r2SCAN+rVV10 gives Sc2ZrAs2Se (space group Immm) a shear elastic modulus of 61 GPa and an E-modulus of 153 GPa.

r2SCAN+rVV10 gives BaSbSe2F (space group Pmn21) a shear elastic modulus of 9 GPa and an E-modulus of 26 GPa.